| crystal | space group | functional | result |
|---|---|---|---|
| hexagonal NbVGaC | P6_3mc, hexagonal | DFT (r2SCAN) | quadrupole coupling size (V) 0.436 MHz; highest NQR line (V) 0.093 MHz; field gradient Vzz (Ga) -13.2 ×10²¹ V/m²; field gradient's asymmetry (Ga) 0.00; quadrupole coupling size (Ga) 54.7 MHz; highest NQR line (Ga) 27.3 MHz |
| cubic Sc12Co6Ge | Im-3, cubic | DFT (r2SCAN) | quadrupole coupling size (Co) 62.2 MHz; highest NQR line (Co) 12.8 MHz; field gradient Vzz (Ge) 0.00 ×10²¹ V/m² |
| monoclinic MnNbTe5 | P2_1/m, monoclinic | r2SCAN+rVV10 | quadrupole coupling size (Nb) 23.4 MHz; highest NQR line (Nb) 3.67 MHz |
| orthorhombic Y2CoNiSi4 | Amm2, orthorhombic | DFT (r2SCAN) | quadrupole coupling size (Ni) 2.26 MHz; highest NQR line (Ni) 1.14 MHz |